Task: estimate the r2SCAN-D4/SMD//B3LYP-D4 with no outer waters result for the stepwise complex formation reaction [InI(H2O)5]²⁺ + I⁻ ⇌ [InI2(H2O)4]⁺ + H2O in aqueous medium (remark: the same calculation in ωB97M-V/SMD missed its lab check; the method's mean absolute error on like measurements is 10.1 log units).
Answer: common logarithm of the equilibrium binding constant at 25 °C 7.7

Task: estimate the ωB97M-V/C-PCM//B3LYP-D4 with no outer waters result for the ligand substitution [Mo(H2O)6]³⁺ + C5H7O2⁻ → [Mo(C5H7O2)(H2O)4]²⁺ + 2 H2O in water (ligand, in any protonation state: acetylacetonate) (remark: the same calculation in ωB97M-V/SMD missed its lab check).
Answer: common logarithm of the equilibrium binding constant at 25 °C 34.0

Q: What does PBE0-D3(BJ)/SMD//B3LYP-D4 with 12 explicit outer waters give for the aqueous-phase complex formation equilibrium [Ce(H2O)8]³⁺ + NO2⁻ ⇄ [Ce(NO2)(H2O)7]²⁺ + H2O (ligand, in any protonation state: nitrite) (remark: the same calculation in ωB97M-V/SMD missed its lab check; the method's mean absolute error on like measurements is 3.3 log units)?
A: The common logarithm of the equilibrium binding constant at 25 °C is 3.7.

Q: What does ωB97M-V/SMD//B3LYP-D4 with 12 explicit outer waters give for the aqueous equilibrium [Sr(H2O)9]²⁺ + C4H4O6²⁻ ⇌ [Sr(C4H4O6)(H2O)6] + 3 H2O (ligand, in any protonation state: L-tartrate) (remark: this method missed its lab check; the method's mean absolute error on like measurements is 2.5 log units)?
A: The common logarithm of the equilibrium binding constant at 25 °C is 0.5 and the standard free energy of reaction (ΔG°_r, 25 °C) is -2.7 kJ mol⁻¹.

Task: estimate the ωB97M-V/SMD//B3LYP-D4 with no outer waters result for the formation of [Pd(C2H4NO2)2] and 2 H2O from [Pd(C2H4NO2)(H2O)2]⁺ and C2H4NO2⁻ in aqueous solution (ligand, in any protonation state: glycinate) (remark: this method missed its lab check; the method's mean absolute error on like measurements is 9.3 log units; a structure keeps a stray imaginary mode).
Answer: common logarithm of the equilibrium binding constant at 25 °C 20.6 and standard free energy of reaction (ΔG°_r, 25 °C) -117.7 kJ mol⁻¹

Task: estimate the r2SCAN-D4/SMD//B3LYP-D4 with no outer waters result for [Fe(C2H8N2)2(H2O)2]³⁺(aq) + C2H8N2(aq) ⇌ [Fe(C2H8N2)3]³⁺(aq) + 2 H2O (ligand, in any protonation state: ethylenediamine) (remark: the same calculation in ωB97M-V/SMD missed its lab check; the method's mean absolute error on like measurements is 10.1 log units).
Answer: common logarithm of the equilibrium binding constant at 25 °C 19.2

Q: What does r2SCAN-D4/SMD//B3LYP-D4 with 12 explicit outer waters give for the aqueous equilibrium [Pb(C2H4NO2)(H2O)3]⁺ + C2H4NO2⁻ ⇌ [Pb(C2H4NO2)2] + 3 H2O (ligand, in any protonation state: glycinate) (remark: the same calculation in ωB97M-V/SMD missed its lab check; the method's mean absolute error on like measurements is 2.9 log units)?
A: The common logarithm of the equilibrium binding constant at 25 °C is 2.5.

Task: estimate the PBE0-D3(BJ)/SMD//B3LYP-D4 with 12 explicit outer waters result for the aqueous equilibrium [Sn(NO3)(H2O)3]⁺ + NO3⁻ ⇌ [Sn(NO3)2(H2O)2] + H2O (ligand, in any protonation state: nitrate) (remark: the same calculation in ωB97M-V/SMD missed its lab check; the method's mean absolute error on like measurements is 3.3 log units).
Answer: common logarithm of the equilibrium binding constant at 25 °C -4.1